DFT results

At the LDA level, Y4Co4InGa (space group C2) (no spin) shows a density of states within about 0.2 eV of the Fermi level of 0.871 states/eV per atom and an energy relative to the ferromagnetic start of 0.00 meV per Co atom.